{"compound": "hcp Tc", "space_group": "P63/mmc", "method": "revPBE+D3", "aggregate shear modulus [GPa]": 157, "tensile modulus (isotropic) [GPa]": 405, "polycrystalline Poisson's ratio ν": 0.293, "elastic constant C11 [GPa]": 538, "elastic constant C12 [GPa]": 246, "elastic constant C13 [GPa]": 191, "expt.": "shear modulus = 123 GPa (hcp, polycrystal, 298 K), Young's modulus = 322 GPa (hcp), Poisson's ratio = 0.31 (hcp)"}